Task: estimate the HSE06 ΔSCF on r²SCAN+rVV10 geometries result for a surface Zn atom (bonded to 3 O, and to F of the adsorbate; 1.5 Å below the adsorbate-free surface's top heavy atom) beside reacted HF (split into F (on In and Zn) and H (on O)) on bare amorphous InGaZnO4 (coverage 0.86 per nm²) (remark: its lab check passed, but had no case like this; one small patch, and a learned potential made the glass; its calibration, in a metal, may not carry over; other products may be lower).
Answer: Zn 2p3/2 XPS peak position on a binding-energy scale zeroed at the adsorbate-free surface's vacuum level and calibrated with one measured line 1028.11 eV